DFT results

InGaZnO4 in the amorphous state, O atom (bonded to 3 In and 1 Zn; 3.02 Å from the defect) at interstitial H (charge +1; as a hydroxyl; nearest metals Zn at 2.3 Å, Ga at 2.4 Å, Zn at 2.8 Å, In at 3.0 Å and Ga at 3.1 Å)
functional: r²SCAN
remark: such values missed their lab check; a learned potential made the glass; the structure isn't a minimum in HSE06; includes a lasting rearrangement of the glass
¹⁷O NMR quadrupolar coupling parameter C_Q: -2.32 MHz
quadrupole asymmetry parameter η: 0.75